Simulation summary

DD-r2SCAN + one-dimensional multiphonon theory with HSE06 coupling predicts that Mo on Al's site in alpha-Al2O3 (space group R-3c) (net spin 3 μB at charge 0 and 2 μB at charge -1) (remark: the carrier changes its orbital on the way; from an extrapolated curve; such values missed their lab check badly, and real capture can be far faster) has a σ_n (direct multiphonon, 300 K, q = 0) of 1.1e-18 cm².